Relaxed structures from a DFT study of these cases:
- a 2-atom Sb cluster on Rh(111)
- a single Sb adatom on Rh(111)
- a 3-atom Sb cluster on Rh(111)
- a 4-atom Sb cluster on Rh(111)
- a 5-atom Sb cluster on Rh(111)
- a 6-atom Sb cluster on Rh(111)

They can include metastable forms and reference structures, such as a clean host or a free molecule. Learned potentials proposed many of the starting structures, and made any amorphous part.

A slab (Rh64Sb6, net moment 3.8 μB), relaxed in r2SCAN+rVV10 with the first 32 atoms held:
70
Lattice="10.7147 0 0 5.3573 9.2792 0 0 0 25.1" pbc="T T F"
Rh 1.339 0.774 2
Rh 4.019 0.774 2
Rh 6.696 0.774 2
Rh 9.376 0.774 2
Rh 2.679 3.093 2
Rh 5.357 3.093 2
Rh 8.036 3.093 2
Rh 10.715 3.093 2
Rh 4.019 5.412 2
Rh 6.696 5.412 2
Rh 9.376 5.412 2
Rh 12.054 5.412 2
Rh 5.357 7.732 2
Rh 8.036 7.732 2
Rh 10.715 7.732 2
Rh 13.393 7.732 2
Rh 2.679 1.546 4.187
Rh 5.357 1.546 4.187
Rh 8.036 1.546 4.187
Rh 10.715 1.546 4.187
Rh 4.019 3.866 4.187
Rh 6.696 3.866 4.187
Rh 9.376 3.866 4.187
Rh 12.054 3.866 4.187
Rh 5.357 6.186 4.187
Rh 8.036 6.186 4.187
Rh 10.715 6.186 4.187
Rh 13.393 6.186 4.187
Rh 6.696 8.506 4.187
Rh 9.376 8.506 4.187
Rh 12.054 8.506 4.187
Rh 14.733 8.506 4.187
Rh 2.658 0.012 6.316
Rh 2.687 4.623 6.315
Rh 4.036 6.96 6.315
Rh 12.035 6.97 6.321
Rh 5.362 0 6.359
Rh 8.039 0.002 6.352
Rh 10.703 0.001 6.351
Rh 4.024 2.32 6.355
Rh 6.7 2.317 6.365
Rh 9.361 2.328 6.372
Rh 12.047 2.329 6.351
Rh 5.36 4.638 6.353
Rh 8.039 4.637 6.365
Rh 10.714 4.635 6.352
Rh 6.7 6.954 6.355
Rh 9.377 6.955 6.359
Rh 1.345 0.77 8.486
Rh 3.965 0.752 8.514
Rh 2.669 3.081 8.5
Rh 8.027 3.098 8.539
Rh 3.998 5.424 8.501
Rh 12.118 5.434 8.46
Rh 5.362 7.746 8.499
Rh 10.723 7.728 8.522
Rh 13.407 7.666 8.46
Rh 8.027 7.789 8.514
Rh 6.688 0.756 8.627
Rh 5.353 3.082 8.626
Rh 6.704 5.421 8.626
Rh 9.385 5.428 8.627
Rh 9.404 0.74 8.654
Rh 10.758 3.085 8.653
Sb 5.147 1.41 10.646
Sb 5.167 4.749 10.641
Sb 11.038 4.907 10.642
Sb 8.049 6.435 10.647
Sb 13.323 8.865 10.642
Sb 9.242 2.397 10.688

A slab (Rh64Sb6), relaxed in RPBE with the first 32 atoms held:
70
Lattice="10.9002 0 0 5.4501 9.4399 0 0 0 25.5347" pbc="T T F"
Rh 1.362 0.787 2.035
Rh 4.088 0.787 2.035
Rh 6.812 0.787 2.035
Rh 9.538 0.787 2.035
Rh 2.725 3.147 2.035
Rh 5.45 3.147 2.035
Rh 8.175 3.147 2.035
Rh 10.9 3.147 2.035
Rh 4.088 5.506 2.035
Rh 6.812 5.506 2.035
Rh 9.538 5.506 2.035
Rh 12.262 5.506 2.035
Rh 5.45 7.866 2.035
Rh 8.175 7.866 2.035
Rh 10.9 7.866 2.035
Rh 13.625 7.866 2.035
Rh 2.725 1.573 4.259
Rh 5.45 1.573 4.259
Rh 8.175 1.573 4.259
Rh 10.9 1.573 4.259
Rh 4.088 3.933 4.259
Rh 6.812 3.933 4.259
Rh 9.538 3.933 4.259
Rh 12.262 3.933 4.259
Rh 5.45 6.293 4.259
Rh 8.175 6.293 4.259
Rh 10.9 6.293 4.259
Rh 13.625 6.293 4.259
Rh 6.812 8.653 4.259
Rh 9.538 8.653 4.259
Rh 12.262 8.653 4.259
Rh 14.988 8.653 4.259
Rh 2.704 0.012 6.418
Rh 2.734 4.704 6.423
Rh 4.105 7.08 6.423
Rh 12.246 7.089 6.43
Rh 5.456 0 6.467
Rh 8.178 0.001 6.458
Rh 10.888 0.001 6.455
Rh 4.094 2.36 6.461
Rh 6.816 2.358 6.474
Rh 9.522 2.369 6.479
Rh 12.256 2.37 6.455
Rh 5.451 4.72 6.456
Rh 8.179 4.717 6.474
Rh 10.9 4.716 6.458
Rh 6.816 7.074 6.461
Rh 9.54 7.075 6.467
Rh 1.371 0.781 8.62
Rh 2.714 3.134 8.637
Rh 4.067 5.518 8.645
Rh 12.33 5.529 8.608
Rh 13.639 7.798 8.608
Rh 5.456 7.882 8.637
Rh 4.033 0.765 8.659
Rh 8.167 3.151 8.686
Rh 8.166 7.924 8.659
Rh 10.908 7.862 8.664
Rh 6.801 0.771 8.775
Rh 9.57 0.752 8.8
Rh 5.445 3.135 8.772
Rh 10.946 3.136 8.8
Rh 6.82 5.517 8.771
Rh 9.545 5.524 8.775
Sb 5.241 1.442 10.816
Sb 5.264 4.827 10.809
Sb 11.214 4.984 10.812
Sb 8.184 6.539 10.817
Sb 13.553 9.036 10.812
Sb 9.406 2.436 10.86

A slab (Rh64Sb6, net moment 2.2 μB), relaxed in r2SCAN+rVV10 with the first 32 atoms held:
70
Lattice="10.7147 0 0 5.3573 9.2792 0 0 0 25.1" pbc="T T F"
Rh 1.339 0.774 2
Rh 4.019 0.774 2
Rh 6.696 0.774 2
Rh 9.376 0.774 2
Rh 2.679 3.093 2
Rh 5.357 3.093 2
Rh 8.036 3.093 2
Rh 10.715 3.093 2
Rh 4.019 5.412 2
Rh 6.696 5.412 2
Rh 9.376 5.412 2
Rh 12.054 5.412 2
Rh 5.357 7.732 2
Rh 8.036 7.732 2
Rh 10.715 7.732 2
Rh 13.393 7.732 2
Rh 2.679 1.546 4.187
Rh 5.357 1.546 4.187
Rh 8.036 1.546 4.187
Rh 10.715 1.546 4.187
Rh 4.019 3.866 4.187
Rh 6.696 3.866 4.187
Rh 9.376 3.866 4.187
Rh 12.054 3.866 4.187
Rh 5.357 6.186 4.187
Rh 8.036 6.186 4.187
Rh 10.715 6.186 4.187
Rh 13.393 6.186 4.187
Rh 6.696 8.506 4.187
Rh 9.376 8.506 4.187
Rh 12.054 8.506 4.187
Rh 14.733 8.506 4.187
Rh 10.712 -0.001 6.33
Rh 1.349 2.322 6.322
Rh 6.685 2.306 6.341
Rh 9.363 2.313 6.335
Rh 8.034 4.637 6.33
Rh 10.722 4.647 6.322
Rh 13.387 4.636 6.34
Rh 5.365 4.653 6.315
Rh 4.033 6.959 6.315
Rh 13.376 9.276 6.341
Rh 4.021 2.298 6.355
Rh 6.72 6.972 6.362
Rh 9.379 6.97 6.362
Rh 12.037 6.973 6.355
Rh 8.047 9.276 6.362
Rh 10.699 9.27 6.406
Rh 1.264 0.823 8.487
Rh 9.372 0.783 8.497
Rh 2.654 3.122 8.495
Rh 8.043 3.086 8.498
Rh 10.705 3.087 8.482
Rh 5.34 3.171 8.486
Rh 9.38 5.322 8.487
Rh 4.029 5.419 8.474
Rh 6.684 5.407 8.485
Rh 12.067 5.377 8.495
Rh 5.346 7.725 8.485
Rh 13.452 7.679 8.486
Rh 6.716 0.784 8.621
Rh 8.007 7.716 8.637
Rh 4.003 0.815 8.74
Rh 10.743 7.699 8.74
Sb 2.312 0.11 10.646
Sb 9.286 6.587 10.646
Sb 5.488 1.933 10.657
Sb 12.454 8.425 10.657
Sb 4.003 0.778 13.009
Sb 10.713 7.714 13.008

A slab (Rh64Sb6), relaxed in RPBE with the first 32 atoms held:
70
Lattice="10.9002 0 0 5.4501 9.4399 0 0 0 25.5347" pbc="T T F"
Rh 1.362 0.787 2.035
Rh 4.088 0.787 2.035
Rh 6.812 0.787 2.035
Rh 9.538 0.787 2.035
Rh 2.725 3.147 2.035
Rh 5.45 3.147 2.035
Rh 8.175 3.147 2.035
Rh 10.9 3.147 2.035
Rh 4.088 5.506 2.035
Rh 6.812 5.506 2.035
Rh 9.538 5.506 2.035
Rh 12.262 5.506 2.035
Rh 5.45 7.866 2.035
Rh 8.175 7.866 2.035
Rh 10.9 7.866 2.035
Rh 13.625 7.866 2.035
Rh 2.725 1.573 4.259
Rh 5.45 1.573 4.259
Rh 8.175 1.573 4.259
Rh 10.9 1.573 4.259
Rh 4.088 3.933 4.259
Rh 6.812 3.933 4.259
Rh 9.538 3.933 4.259
Rh 12.262 3.933 4.259
Rh 5.45 6.293 4.259
Rh 8.175 6.293 4.259
Rh 10.9 6.293 4.259
Rh 13.625 6.293 4.259
Rh 6.812 8.653 4.259
Rh 9.538 8.653 4.259
Rh 12.262 8.653 4.259
Rh 14.988 8.653 4.259
Rh 10.898 -0.001 6.434
Rh 6.801 2.346 6.447
Rh 1.373 2.359 6.424
Rh 9.525 2.353 6.434
Rh 5.458 4.732 6.416
Rh 8.174 4.718 6.434
Rh 10.905 4.729 6.424
Rh 13.619 4.716 6.438
Rh 4.102 7.081 6.416
Rh 13.607 9.437 6.447
Rh 4.092 2.338 6.459
Rh 6.836 7.093 6.464
Rh 9.539 7.09 6.466
Rh 12.246 7.095 6.459
Rh 8.185 9.435 6.465
Rh 10.886 9.431 6.51
Rh 1.286 0.835 8.633
Rh 9.537 0.8 8.631
Rh 8.187 3.139 8.631
Rh 10.891 3.141 8.612
Rh 2.699 3.18 8.626
Rh 5.437 3.224 8.631
Rh 9.541 5.415 8.632
Rh 4.097 5.512 8.602
Rh 6.799 5.499 8.617
Rh 12.278 5.467 8.627
Rh 13.685 7.816 8.632
Rh 5.437 7.858 8.617
Rh 6.837 0.8 8.781
Rh 8.141 7.846 8.795
Rh 4.073 0.831 8.875
Rh 10.932 7.832 8.874
Sb 2.396 0.134 10.82
Sb 5.537 1.938 10.831
Sb 9.489 6.728 10.82
Sb 12.621 8.545 10.832
Sb 4.083 0.772 13.342
Sb 10.886 7.865 13.341
